Calculated properties

Q: What does ωB97M-V/SMD//B3LYP-D4 give for Si–N bond cleavage by aqueous OH⁻ in the silicon nitride cluster model Si(OH)3-NHSi(OH)3 (3 further explicit waters, etchant at 1 mol/L, associative path) (remark: this method missed its lab check)?
A: The relative electronic energy of the pre-reactive complex (separated reactants set to zero) is -103.1 kJ/mol, the ΔE_elec of TS1 (Si–O formation, H transfer) vs. separated reactants is -64.1 kJ/mol, the ΔE_elec of the first intermediate (adduct) vs. separated reactants is -94.1 kJ/mol, the electronic energy of the second transition state (hydrogen transfer) with respect to the isolated reactants is -50.6 kJ/mol, the ΔEel(separated reactants → adduct IM2) is -101.9 kJ/mol and the electronic energy change from the separated reactants to transition state 3 (Si-N bond dissociation) is -95.8 kJ/mol.

Q: What does ωB97M-V/SMD//B3LYP-D4 give for the aqueous cleavage of the Si-O bond of Si(CH3)3-OSiH3 (a cluster model of a low-k organosilicate) by NH2OH (by its O) (3 further explicit waters, etchant at 1 mol/L, associative path) (remark: this method missed its lab check)?
A: The relative electronic energy of the pre-reactive complex (separated reactants set to zero) is -30.0 kJ/mol, the Eel(TS1, Si-O formation) − Eel(separated reactants) is 39.3 kJ/mol, the electronic energy change on forming the intermediate adduct from the isolated reactants is 23.9 kJ/mol, the electronic energy change from the isolated reactants to transition state 2 (Si-O bond dissociation) is 57.7 kJ/mol and the electronic energy ΔE of the product complex referenced to the free reactants is -4.3 kJ/mol.

Q: What does ωB97M-V/SMD//B3LYP-D4 give for the aqueous cleavage of the Ge-Ge bond of GeH2(GeH3)-GeH3 (a cluster model of germanium) by water (helped by F⁻) (3 further explicit waters, etchant at 1 mol/L, direct path with no adduct) (remark: this method missed its lab check)?
A: The relative electronic energy of the pre-reactive complex (separated reactants set to zero) is -26.9 kJ/mol, the ΔEel(INT, bond cleaved, new group on the central atom) vs. separated reactants is 96.2 kJ/mol, the TS2 electronic energy (2 × H transfer, vs. free reactants) is 109.4 kJ/mol and the electronic energy ΔE of the product complex referenced to the free reactants is -1.7 kJ/mol.

Task: estimate the ωB97M-V/SMD//B3LYP-D4 result for the aqueous cleavage of the Ga-O bond of Ga(OH)2(H2O)-OSn(OH)3 (a cluster model of an oxide of In, Ga, Zn or Sn, such as IGZO or ITO) by oxalic acid (3 further explicit waters, etchant at 1 mol/L, a path on which the metal first binds the new group) (remark: this method missed its lab check; includes the metal's uptake of water; the metal may hold too few waters; forms with a further bridge, which can be much lower, were left out).
Answer: relative electronic energy of the pre-reactive complex (separated reactants set to zero) -152.4 kJ/mol, Eel(TS1, Ga-O formation) − Eel(separated reactants) -142.7 kJ/mol, electronic energy of the first intermediate (bond intact, new non-water ligand on the metal) relative to the separated reactants -170.3 kJ/mol, electronic energy at the second saddle point (forming Ga···O bond) with the separated reactants taken as zero -158.6 kJ/mol, electronic energy of IM2 (uncleaved, with a new non-water group attached to the metal) relative to the sum of the isolated reactant energies -219.1 kJ/mol and electronic energy change from the separated reactants to transition state 3 (Ga-O bond dissociation) -160.4 kJ/mol

Task: estimate the ωB97M-V/SMD//B3LYP-D4 result for the aqueous cleavage of the Ge-O bond of GeF3-OGe(OH)3 (a cluster model of GeO2) by H3PO4 (3 further explicit waters, etchant at 1 mol/L, associative path) (remark: this method missed its lab check).
Answer: relative electronic energy of the pre-reactive complex (separated reactants set to zero) -53.2 kJ/mol, ΔE_elec of the first intermediate (adduct) vs. separated reactants -112.2 kJ/mol, electronic energy at the second saddle point (forming Ge···O bond) with the separated reactants taken as zero -90.4 kJ/mol, ΔEel(separated reactants → adduct IM2) -140.6 kJ/mol, relative electronic energy of TS3 (transfer of 2 H, separated reactants = 0) -92.3 kJ/mol and IM3 adduct electronic energy (vs. free reactants) -117.3 kJ/mol

Task: estimate the ωB97M-V/SMD//B3LYP-D4 result for the wet-etch step in which aqueous OH⁻ breaks the Ge-Si bond of Ge(OSiH3)2(SiH3)-SiH3 (cluster model for SiGe with native oxide on top) (3 further explicit waters, etchant at 1 mol/L, associative path) (remark: this method missed its lab check).
Answer: relative electronic energy of the pre-reactive complex (separated reactants set to zero) -39.3 kJ/mol, ΔE_elec of TS1 (Ge–O formation, H transfer) vs. separated reactants -37.1 kJ/mol, ΔE_elec of the first intermediate (adduct) vs. separated reactants -83.1 kJ/mol, Eel(INT2, bond cleaved, new group on the center) − Eel(separated reactants) -1.5 kJ/mol, electronic energy of the hydrogen-transfer transition state (TS3) referenced to the infinitely separated reactants 16.9 kJ/mol and electronic energy ΔE of the product complex referenced to the free reactants -87.2 kJ/mol

Task: estimate the ωB97M-V/SMD//B3LYP-D4 result for aqueous-phase Si–N bond breaking by HF in silicon nitride modeled by the Si(NH2)3-NH2 cluster (3 further explicit waters, etchant at 1 mol/L, associative path) (remark: this method missed its lab check).
Answer: relative electronic energy of the pre-reactive complex (separated reactants set to zero) -62.5 kJ/mol, Eel(TS1, Si-F formation) − Eel(separated reactants) -51.9 kJ/mol, electronic energy change on forming the intermediate adduct from the isolated reactants -116.7 kJ/mol, electronic energy change from the isolated reactants to transition state 2 (Si-N bond dissociation) -83.3 kJ/mol and electronic energy ΔE of the product complex referenced to the free reactants -162.6 kJ/mol

Q: What does ωB97M-V/SMD//B3LYP-D4 give for aqueous-phase Si–F scission of SiF3-F by H3PO4 (3 further explicit waters, etchant at 1 mol/L, associative path) (remark: this method missed its lab check)?
A: The relative electronic energy of the pre-reactive complex (separated reactants set to zero) is -27.7 kJ/mol, the ΔE_elec of TS1 (Si–O formation, H transfer) vs. separated reactants is -23.6 kJ/mol, the ΔE_elec of the first intermediate (adduct) vs. separated reactants is -70.5 kJ/mol, the electronic energy at the second saddle point (forming Si···O bond) with the separated reactants taken as zero is -55.2 kJ/mol, the ΔEel(separated reactants → adduct IM2) is -89.8 kJ/mol and the ΔEel(TS3, Si–F cleavage + H transfer) vs. separated reactants is -23.9 kJ/mol.

Task: estimate the ωB97M-V/SMD//B3LYP-D4 result for acid hydrolysis of the Si–C bond in the low-k organosilicate cluster model SiF3-CH3 by aqueous H3O⁺ (4 further explicit waters, etchant at 1 mol/L, associative path) (remark: this method missed its lab check; probably too high, as the hydronium must stay beside the bond).
Answer: relative electronic energy of the pre-reactive complex (separated reactants set to zero) -18.1 kJ/mol, ΔE_elec of TS1 (Si–O formation, H transfer) vs. separated reactants 25.3 kJ/mol, electronic energy change on forming the intermediate adduct from the isolated reactants -1.0 kJ/mol, electronic energy of the second transition state relative to the separated reactants (Si-O forms, Si-C breaks and H transfer) 112.4 kJ/mol and electronic energy ΔE of the product complex referenced to the free reactants -83.7 kJ/mol

Task: estimate the ωB97M-V/SMD//B3LYP-D4 result for the wet-etch step in which aqueous HF2⁻ and NH4⁺ together break the Si-O bond of the SiO2 model Si(OH)F2-OSi(OH)3 (3 further explicit waters, etchant at 1 mol/L, its parts already together, associative path) (remark: this method missed its lab check).
Answer: relative electronic energy of the pre-reactive complex (separated reactants set to zero) -65.4 kJ/mol, Eel(TS1, Si-F formation) − Eel(separated reactants) -56.9 kJ/mol, ΔE_elec of the first intermediate (adduct) vs. separated reactants -88.3 kJ/mol, electronic energy of the second transition state relative to the separated reactants (Si-F forms and H transfer) -59.1 kJ/mol, ΔEel(separated reactants → adduct IM2) -73.9 kJ/mol and electronic energy of the hydrogen-transfer transition state (TS3) referenced to the infinitely separated reactants -81.9 kJ/mol

Task: estimate the ωB97M-V/SMD//B3LYP-D4 result for Si–C scission (cluster: Si(OSiH3)2(OH)-CH3, model for: low-k OSG, etchant: HF, solvent: water) (3 further explicit waters, etchant at 1 mol/L, associative path) (remark: this method missed its lab check).
Answer: relative electronic energy of the pre-reactive complex (separated reactants set to zero) -34.6 kJ/mol, TS1 electronic energy relative to infinitely separated reactants (Si-F bond forming, 2 H transfers) 5.9 kJ/mol, electronic energy change on forming the intermediate adduct from the isolated reactants -6.9 kJ/mol, electronic energy ΔEel of the second TS (H transfer with rupture of the Si–C bond) referenced to the infinitely separated reactants 104.5 kJ/mol and electronic energy ΔE of the product complex referenced to the free reactants -137.0 kJ/mol

Q: What does ωB97M-V/SMD//B3LYP-D4 give for Si-H bond cleavage in Si(GeH3)3-H (a cluster model of SiGe) by F⁻ in aqueous solution (3 further explicit waters, etchant at 1 mol/L, associative path) (remark: this method missed its lab check)?
A: The relative electronic energy of the pre-reactive complex (separated reactants set to zero) is -25.1 kJ/mol, the Eel(TS1, Si-F formation) − Eel(separated reactants) is 8.3 kJ/mol, the electronic energy change on forming the intermediate adduct from the isolated reactants is -11.4 kJ/mol, the electronic energy of TS2 (Si–H bond cleavage and H transfer) relative to separated reactants is 72.3 kJ/mol and the electronic energy ΔE of the product complex referenced to the free reactants is -48.9 kJ/mol.

Q: What does ωB97M-V/SMD//B3LYP-D4 give for the aqueous cleavage of the Si-N bond of Si(NH2)2F-NHSiH3 (a cluster model of silicon nitride) by water (4 further explicit waters, in pure water, associative path) (remark: this method missed its lab check)?
A: The relative electronic energy of the pre-reactive complex (separated reactants set to zero) is -39.8 kJ/mol, the Eel(TS1, Si-O formation) − Eel(separated reactants) is -16.6 kJ/mol, the ΔE_elec of the first intermediate (adduct) vs. separated reactants is -40.2 kJ/mol, the electronic energy of the second transition state (hydrogen transfer) with respect to the isolated reactants is -6.4 kJ/mol, the ΔEel(separated reactants → adduct IM2) is -10.0 kJ/mol and the relative electronic energy of TS3 (transfer of 2 H, separated reactants = 0) is -7.2 kJ/mol.

Task: estimate the ωB97M-V/SMD//B3LYP-D4 result for the splitting of the Si–O linkage of Si(NHSiH3)2(OH)-OSiH3 (a molecular model of silicon oxynitride) by a molecule of H3PO4 in aqueous media (3 further explicit waters, etchant at 1 mol/L, associative path) (remark: this method missed its lab check).
Answer: relative electronic energy of the pre-reactive complex (separated reactants set to zero) -49.8 kJ/mol, Eel(TS1, Si-O formation) − Eel(separated reactants) -38.4 kJ/mol, ΔE_elec of the first intermediate (adduct) vs. separated reactants -73.8 kJ/mol, electronic energy of the second transition state (hydrogen transfer) with respect to the isolated reactants -41.5 kJ/mol, ΔEel(separated reactants → adduct IM2) -80.2 kJ/mol and electronic energy at the third saddle point (forming Si···O bond) with the separated reactants taken as zero -50.7 kJ/mol

Task: estimate the ωB97M-V/SMD//B3LYP-D4 result for the aqueous cleavage of the Si-N bond of Si(OH)3-NHSi(OH)3 (a cluster model of silicon nitride) by water (helped by H3PO4) (3 further explicit waters, etchant at 1 mol/L, associative path) (remark: this method missed its lab check).
Answer: relative electronic energy of the pre-reactive complex (separated reactants set to zero) -58.3 kJ/mol, Eel(TS1, Si-O formation) − Eel(separated reactants) -40.3 kJ/mol, electronic energy change on forming the intermediate adduct from the isolated reactants -58.6 kJ/mol and electronic energy ΔE of the product complex referenced to the free reactants -119.5 kJ/mol

Q: What does ωB97M-V/SMD//B3LYP-D4 give for B–O cleavage of [B(OH)F2-OSiH3]⁻(aq) by OH⁻(aq) (borosilicate glass cluster model) (3 further explicit waters, etchant at 1 mol/L, dissociative path) (remark: this method missed its lab check; continuum solvation is poor at so high a charge)?
A: The relative electronic energy of the pre-reactive complex (separated reactants set to zero) is -37.4 kJ/mol, the electronic energy of the first transition state relative to the separated reactants (B-O breaks) is 25.4 kJ/mol, the electronic energy of the intermediate relative to the separated reactants (with the bond broken and nothing in its place) is 9.8 kJ/mol, the electronic energy of the second transition state relative to the separated reactants (B-O forms and H transfer) is 23.5 kJ/mol and the electronic energy ΔE of the product complex referenced to the free reactants is -65.5 kJ/mol.

Q: What does ωB97M-V/SMD//B3LYP-D4 give for the wet-etch step in which HBr in water breaks the Al-N bond of the AlN cluster model Al(OH)2(H2O)-NHAl(OH)2(H2O) (3 further explicit waters, etchant at 1 mol/L, its parts already together, direct path with no adduct) (remark: this method missed its lab check; includes the metal's uptake of water; the metal may hold too few waters; forms with a further bridge, which can be much lower, were left out)?
A: The relative electronic energy of the pre-reactive complex (separated reactants set to zero) is -117.6 kJ/mol, the electronic energy of the transition state relative to the separated reactants (Al-Br forms and Al-N breaks) is -33.6 kJ/mol and the electronic energy ΔE of the product complex referenced to the free reactants is -125.5 kJ/mol.

Q: What does ωB97M-V/SMD//B3LYP-D4 give for the aqueous MoO2(OH)-OMoO2OH + HF2⁻ reaction (Mo–O cleavage, MoO3 cluster model) (3 further explicit waters, etchant at 1 mol/L, a path on which the metal first binds the new group) (remark: this method missed its lab check; includes the metal's uptake of water; the metal may hold too few waters; forms with a further bridge, which can be much lower, were left out)?
A: The relative electronic energy of the pre-reactive complex (separated reactants set to zero) is -76.9 kJ/mol, the ΔE_elec of TS1 (Mo–F formation, H transfer) vs. separated reactants is -74.8 kJ/mol, the electronic energy of the first intermediate (bond intact, new non-water ligand on the metal) relative to the separated reactants is -101.6 kJ/mol, the electronic energy of the second transition state relative to the separated reactants (Mo-F forms and H transfer) is -96.6 kJ/mol, the electronic energy of IM2 (uncleaved, with a new non-water group attached to the metal) relative to the sum of the isolated reactant energies is -127.9 kJ/mol and the electronic energy change from the separated reactants to transition state 3 (Mo-O bond dissociation) is -90.2 kJ/mol.

Q: What does ωB97M-V/SMD//B3LYP-D4 give for the aqueous SiF3-GeH3 + HF2⁻ reaction (Si–Ge cleavage, SiGe cluster model) (3 further explicit waters, etchant at 1 mol/L, associative path) (remark: this method missed its lab check)?
A: The relative electronic energy of the pre-reactive complex (separated reactants set to zero) is -30.7 kJ/mol, the Eel(TS1, Si-F formation) − Eel(separated reactants) is -31.9 kJ/mol, the ΔE_elec of the first intermediate (adduct) vs. separated reactants is -78.0 kJ/mol, the electronic energy of the second transition state relative to the separated reactants (Si-F forms and H transfer) is -61.9 kJ/mol, the ΔEel(separated reactants → adduct IM2) is -86.5 kJ/mol and the electronic energy change from the separated reactants to transition state 3 (Si-Ge bond dissociation) is -43.7 kJ/mol.

Task: estimate the ωB97M-V/SMD//B3LYP-D4 result for the aqueous cleavage of the Si-N bond of Si(NH2)2F-NHSiH3 (a cluster model of silicon nitride) by H3PO4 (no further explicit waters, etchant at 1 mol/L, associative path) (remark: this method missed its lab check).
Answer: relative electronic energy of the pre-reactive complex (separated reactants set to zero) -67.2 kJ/mol, Eel(TS1, Si-O formation) − Eel(separated reactants) -60.2 kJ/mol, ΔE_elec of the first intermediate (adduct) vs. separated reactants -119.7 kJ/mol, electronic energy of the second transition state (hydrogen transfer) with respect to the isolated reactants -94.8 kJ/mol, ΔEel(separated reactants → adduct IM2) -126.5 kJ/mol and electronic energy change from the separated reactants to transition state 3 (Si-N bond dissociation) -78.1 kJ/mol

Task: estimate the ωB97M-V/SMD//B3LYP-D4 result for the aqueous cleavage of the Ga-As bond of GaCl2(H2O)-AsH2 (a cluster model of GaAs) by HF (3 further explicit waters, etchant at 1 mol/L, a path on which the metal first binds the new group) (remark: this method missed its lab check; includes the metal's uptake of water; the metal may hold too few waters).
Answer: relative electronic energy of the pre-reactive complex (separated reactants set to zero) -46.0 kJ/mol, ΔE_elec of TS1 (Ga–F formation, H transfer) vs. separated reactants -21.7 kJ/mol, electronic energy of the first intermediate (bond intact, new non-water ligand on the metal) relative to the separated reactants -56.4 kJ/mol, electronic energy of the second transition state (hydrogen transfer) with respect to the isolated reactants -0.3 kJ/mol, electronic energy of IM2 (uncleaved, with a new non-water group attached to the metal) relative to the sum of the isolated reactant energies -38.2 kJ/mol and electronic energy change from the separated reactants to transition state 3 (Ga-As bond dissociation) -37.4 kJ/mol

Task: estimate the ωB97M-V/SMD//B3LYP-D4 result for the aqueous cleavage of the Si-H bond of Si(SiH3)F2-H (a cluster model of silicon) by OH⁻ (3 further explicit waters, etchant at 1 mol/L, associative path) (remark: this method missed its lab check).
Answer: relative electronic energy of the pre-reactive complex (separated reactants set to zero) -23.0 kJ/mol, electronic energy change on forming the intermediate adduct from the isolated reactants -132.3 kJ/mol, electronic energy of the second transition state relative to the separated reactants (Si-H breaks and 3 H transfers) -38.6 kJ/mol and electronic energy ΔE of the product complex referenced to the free reactants -198.2 kJ/mol

Task: estimate the ωB97M-V/SMD//B3LYP-D4 result for aqueous Si-N scission with the HF/H3O⁺ pair as the etchant (Si(CH3)(NH2)2-NHSiH3 cluster for SiCN) (3 further explicit waters, etchant at 1 mol/L, its parts already together, associative path) (remark: this method missed its lab check).
Answer: relative electronic energy of the pre-reactive complex (separated reactants set to zero) -112.0 kJ/mol, Eel(TS1, Si-F formation) − Eel(separated reactants) -113.8 kJ/mol, ΔE_elec of the first intermediate (adduct) vs. separated reactants -185.9 kJ/mol, TS2 electronic energy (2 × H transfer, vs. free reactants) -133.8 kJ/mol, ΔEel(separated reactants → adduct IM2) -138.3 kJ/mol and electronic energy of the hydrogen-transfer transition state (TS3) referenced to the infinitely separated reactants -132.1 kJ/mol

Q: What does ωB97M-V/SMD//B3LYP-D4 give for the aqueous cleavage of the Si-O bond of Si(OH)3-OH by NH2OH (by its O) (3 further explicit waters, etchant at 1 mol/L, associative path) (remark: this method missed its lab check)?
A: The relative electronic energy of the pre-reactive complex (separated reactants set to zero) is -44.2 kJ/mol, the Eel(TS1, Si-O formation) − Eel(separated reactants) is -16.2 kJ/mol, the ΔE_elec of the first intermediate (adduct) vs. separated reactants is -29.1 kJ/mol, the electronic energy of the second transition state (hydrogen transfer) with respect to the isolated reactants is 14.3 kJ/mol, the ΔEel(separated reactants → adduct IM2) is 1.2 kJ/mol and the electronic energy change from the separated reactants to transition state 3 (Si-O bond dissociation) is 5.8 kJ/mol.